HISS gives SrGe4Se2S3 in Immm a calculated E_g (direct) of 1.249 eV.
HSE06 gives Mg3Cd3Se2Te4 in P3m1 (+0.5% biaxial strain in the (0001) plane) a calculated E_g (direct) of 1.761 eV.
LDA predicts that Li3AuCl4 in R3m has a calculated E_g (direct) of 1.766 eV.
MVS predicts that magnesium metastannate (MgSnO3) in P21/m (+1.5% biaxial strain in the (001) plane) has a calculated E_g (direct) of 2.736 eV.
PBEsol0 gives HfSn2S4Se2 in Cm (-1.2% biaxial strain in the (001) plane) a calculated E_g (direct) of 2.211 eV.
CAM-B3LYP gives Cd2Zn2SSe3 in Amm2 a calculated E_g (direct) of 4.316 eV, a shear modulus (VRH average) of 25.40 GPa, an isotropic Young's modulus in the Voigt–Reuss–Hill (VRH) scheme of 66.86 GPa, a Poisson's ratio (Hill) of 0.316, a longitudinal sound velocity v_l (polycrystalline) of 4.280 km/s and a polycrystalline transverse sound velocity of 2.219 km/s.
r2SCAN predicts that NaLaSnO4 in P4/nmm has a calculated E_g (direct) of 3.112 eV.
HSE06 gives Ag4S3O3 in P1 (at 2.5 GPa) a calculated E_g (direct) of 1.046 eV.